Calculated properties

Calculations on the reaction O-H* + MoO2Br2 → O-MoO2Br* + HBr on hydroxylated m-ZrO₂(1̄11), bridging OH coverage 4.5 nm⁻² (1.33 nm² surface unit cell, gas-phase pressure of 10 Pa) with transition-state theory on optB88-vdW//r2SCAN+rVV10 (remark: not checked against measurements; with estimated vibrations) yield a Arrhenius activation energy of desorption of the gaseous product (250 °C) of 0.42 eV and a log10 of the rate constant of desorption of the gaseous product in s⁻¹ (250 °C) of 12.5.